DFT results

When a recoiling N atom in boron nitride (space group F$\bar{4}$3m, #216) (bonded to 4 B, 184-atom cell at 0 K, kicked along [0.75 0.4 1], 54° from pointing at a bonded neighbour, on a line that passes 0.9 Å from the N atom 2.4 Å ahead, one trajectory after a recoil of 32.6 eV) is calculated with r2SCAN molecular dynamics, the kinetic energy of the struck atom (at 2.66 fs) is 28.08 eV, the kinetic energy of the struck atom (at 3.74 fs) is 24.73 eV, the kinetic energy of the struck atom (at 5.46 fs) is 19.30 eV, the kinetic energy of the struck atom (at 8.05 fs) is 12.25 eV, the kinetic energy of the struck atom (at 12.15 fs) is 6.60 eV and the kinetic energy of the struck atom (at 17.72 fs) is 3.37 eV.

We ran r2SCAN molecular dynamics on a recoiling In atom in InGaAs2 (CuAu-ordered zinc blende structure, bonded to 4 As, 144-atom cell at 0 K, kicked about 3° off [-1-1-1], 67° from pointing at a bonded neighbour, on a line that passes 2.1 Å from the As atom 4.3 Å ahead, one trajectory after a recoil of 9.09 eV) (remark: may be off, as a trajectory didn't conserve energy well) and found that its kinetic energy of the struck atom (at 73.68 fs) is 3.63 eV, its kinetic energy of the struck atom (at 113.23 fs) is 1.16 eV, its kinetic energy of the struck atom (at 165.73 fs) is 0.26 eV, its kinetic energy of the struck atom (at 248.23 fs) is 0.06 eV, its kinetic energy of the struck atom (at 375.73 fs) is 0.13 eV and its kinetic energy of the struck atom (at 563.23 fs) is 0.11 eV.

We ran r2SCAN molecular dynamics on a recoiling S atom in WS2 (2H polytype, bonded to 3 W, 150-atom cell at 0 K, at r2SCAN+rVV10's lattice, kicked along [-1 0.24 0.76 0.03], 38° from pointing at a bonded neighbour, on a line that passes 0.9 Å from the S atom 3.0 Å ahead, one trajectory after a recoil of 20.6 eV) and found that its kinetic energy of the struck atom (at 39.47 fs) is 7.45 eV, its kinetic energy of the struck atom (at 61.55 fs) is 1.22 eV, its kinetic energy of the struck atom (at 90.28 fs) is 0.90 eV, its kinetic energy of the struck atom (at 133.09 fs) is 0.20 eV, its kinetic energy of the struck atom (at 199.65 fs) is 0.11 eV and its kinetic energy of the struck atom (at 295.62 fs) is 0.35 eV.

When a recoiling Sb atom in gallium(III) antimonide (space group F$\bar{4}$3m, #216) (bonded to 4 Ga, 144-atom cell at 0 K, kicked along [-0.08 -1 -0.75], 33° from pointing at a bonded neighbour, on a line that passes 0.7 Å from the Sb atom 4.3 Å ahead, one trajectory after a recoil of 17.2 eV) is calculated with r2SCAN molecular dynamics, the kinetic energy of the struck atom (at 862.58 fs) is 0.08 eV.

We ran r2SCAN molecular dynamics on a recoiling N atom in gallium mononitride (space group P6$_{3}$mc, #186) (wurtzite structure, bonded to 4 Ga, 192-atom cell at 0 K, kicked about 3° off [11-20], 38° from pointing at a bonded neighbour, on a line that passes 0.2 Å from the N atom 3.2 Å ahead, one trajectory after a recoil of 15.7 eV) and found that its kinetic energy of the struck atom (at 2.29 fs) is 14.61 eV, its kinetic energy of the struck atom (at 3.83 fs) is 12.67 eV, its kinetic energy of the struck atom (at 5.4 fs) is 10.17 eV, its kinetic energy of the struck atom (at 7.96 fs) is 8.07 eV, its kinetic energy of the struck atom (at 12.02 fs) is 8.08 eV and its kinetic energy of the struck atom (at 17.34 fs) is 4.90 eV.

We ran r2SCAN molecular dynamics on a recoiling O atom in hafnium(IV) oxide (monoclinic baddeleyite structure, axes a < b < c, β = 99°, bonded to 3 Hf, 192-atom cell at 0 K, kicked about 3° off [-100], 59° from pointing at a bonded neighbour, on a line that passes 1.0 Å from the Hf atom 3.4 Å ahead, one trajectory after a recoil of 42.8 eV) (remark: the pseudopotentials are a few % off in the closest collision) and found that its kinetic energy of the struck atom (at 27.47 fs) is 6.64 eV, its kinetic energy of the struck atom (at 42.22 fs) is 5.28 eV, its kinetic energy of the struck atom (at 62.42 fs) is 0.36 eV, its kinetic energy of the struck atom (at 94.09 fs) is 1.49 eV, its kinetic energy of the struck atom (at 139.49 fs) is 0.52 eV and its kinetic energy of the struck atom (at 207.73 fs) is 0.60 eV.

When a recoiling O atom in InGaZnO4 (layered, Ga/Zn-ordered structure, axes b < a < c, bonded to 1 Ga and 3 In, 182-atom cell at 0 K, kicked about 3° off [010], 43° from pointing at a bonded neighbour, on a line that passes 0.2 Å from the O atom 3.3 Å ahead, one trajectory after a recoil of 15.7 eV) is calculated with r2SCAN molecular dynamics (remark: may be off, as a trajectory didn't conserve energy well), the kinetic energy of the struck atom (at 27.36 fs) is 4.03 eV, the kinetic energy of the struck atom (at 42.33 fs) is 2.17 eV, the kinetic energy of the struck atom (at 62.83 fs) is 0.14 eV, the kinetic energy of the struck atom (at 93.12 fs) is 0.19 eV, the kinetic energy of the struck atom (at 141.31 fs) is 0.10 eV and the kinetic energy of the struck atom (at 210.94 fs) is 0.42 eV.

When a recoiling Te atom in diantimony tritelluride (tetradymite structure, bonded to 3 Sb, 140-atom cell at 0 K, at r2SCAN+rVV10's lattice, kicked along [-1 0.34 0.66 -0.45], 100° from pointing at a bonded neighbour, on a line that passes 1.7 Å from the Te atom 3.5 Å ahead, one trajectory after a recoil of 17.2 eV) is calculated with r2SCAN molecular dynamics, the kinetic energy of the struck atom (at 77.66 fs) is 3.55 eV, the kinetic energy of the struck atom (at 116.51 fs) is 0.02 eV, the kinetic energy of the struck atom (at 176.63 fs) is 0.02 eV, the kinetic energy of the struck atom (at 266.63 fs) is 0.28 eV, the kinetic energy of the struck atom (at 394.13 fs) is 0.75 eV and the kinetic energy of the struck atom (at 589.13 fs) is 0.20 eV.

We ran r2SCAN molecular dynamics on a recoiling P atom in gallium monophosphide (space group F$\bar{4}$3m, #216) (bonded to 4 Ga, 144-atom cell at 0 K, kicked along [0.17 -1 0.01], 48° from pointing at a bonded neighbour, on a line that passes 1.6 Å from the Ga atom 4.2 Å ahead, one trajectory after a recoil of 17.2 eV) and found that its kinetic energy of the struck atom (at 435.99 fs) is 0.02 eV.

We ran r2SCAN molecular dynamics on a recoiling Se atom in tungsten(IV) selenide (2H polytype, bonded to 3 W, 150-atom cell at 0 K, at r2SCAN+rVV10's lattice, kicked along [0.7 0.3 -1 0.48], 31° from pointing at a bonded neighbour, on a line that passes 0.9 Å from the Se atom 4.6 Å ahead, one trajectory after a recoil of 67.5 eV) and found that its kinetic energy of the struck atom (at 698.21 fs) is 0.47 eV, its kinetic energy of the struck atom (at 1039.66 fs) is 1.43 eV and its kinetic energy of the struck atom (at 1561.57 fs) is 0.08 eV.